Simulation summary

Q: What does DD-PBE0 on HSE06 geometries give for the gallium–vacancy complex (Ga(Al)–V(N)) in aluminum nitride (AlN) (charge 0, spin 1/2, about C1 symmetry, nucleus: Al with 3 N at 1.89 to 1.91 Å, 2.96 Å from the atom with the most spin) (remark: rough, as it's sensitive to the k-mesh; the isotropic part lacks core polarization)?
A: The ²⁷Al isotropic hyperfine coupling constant is -27.1 MHz and the b(²⁷Al) = (A∥ − A_iso)/2 is 3.61 MHz.

Task: estimate the DD-PBE0 on HSE06 geometries result for the hafnium–silicon complex (Hf(Al)–Si(Al)) in theta-aluminum oxide (charge -1, spin 1/2, on the Al site with 4 O at a mean 1.77 Å and the Al site with 6 O at a mean 1.93 Å, about Cs symmetry, nucleus: Al with 4 O at 1.76 to 1.81 Å, 2.98 Å from the atom with the most spin, mean of 2 alike) (remark: the isotropic part lacks core polarization).
Answer: ²⁷Al isotropic hyperfine coupling constant 62.5 MHz and b(²⁷Al) = (A∥ − A_iso)/2 11.3 MHz